Computed values

Formula	Space group	System	Theory	Softest optical mode frequency at q = 0 (negative if unstable) [cm-1]
CdZnSe₂	Cm	under an applied pressure of 1 GPa	DFT-PBEsol	34.42